| formula | case | method | Wiberg bond order between the central Nb and the leaving O | partial charge on the central Nb from IAO population analysis [e] | leaving O atom charge (IAO) [e] | bond order (Wiberg) of the nascent Nb–F bond |
|---|---|---|---|---|---|---|
| the first transition state in the aqueous cleavage of the Nb-O bond of NbO(OH)2-ONbO(OH)2 (a cluster model of Nb2O5) by HF2⁻ | 3 further explicit waters, etchant at 1 mol/L, a path on which the metal first binds the new group; at this point: Nb-F forms and H transfer | ωB97M-V/SMD//B3LYP-D4 | 0.73 | 1.82 | -0.83 | 0.05 |